With r2SCAN+rVV10 and r2SCAN, we obtain for SrAg2SnSeS3 [P1] (remark: signs depend on the cell's orientation) a piezoelectric charge constant (d21) of -1.8 pC/N, a piezoelectric charge constant (d22) of -0.7 pC/N, a piezoelectric charge constant (d23) of 1.1 pC/N, a piezoelectric charge constant (d24) of 2.4 pC/N, a piezoelectric charge constant (d25) of 3.1 pC/N and a piezoelectric charge constant (d26) of 5.2 pC/N.
With r2SCAN, we obtain for Al4 Mg1 S7 [Pmn2_1, #31] (remark: signs depend on the cell's orientation) a piezoelectric charge constant (d15) of 19.4 pC/N, a piezoelectric charge constant (d24) of 10.7 pC/N, a piezoelectric charge constant (d31) of 3.4 pC/N, a piezoelectric charge constant (d32) of 3.4 pC/N and a piezoelectric charge constant (d33) of -1.4 pC/N.